Task: estimate the r2SCAN+rVV10 result for a slab model of the tetragonal HfO2 (101) surface (P42/nmc, free-standing, 6 cation layers) (indexed on a 3.6 × 3.6 × 5.2 Å cell, bare, doped with 1 Nb for Hf and 1 N for O per 45 Å² cell, dopants in the second cation layer) (remark: not checked against measurements; the doped film is only metastable).
Answer: solution energy (taking up monoclinic NbON and giving off monoclinic HfO2) 0.445 eV per Nb and change in E_vac(dopant side) − E_vac(far side) due to doping 0.00 eV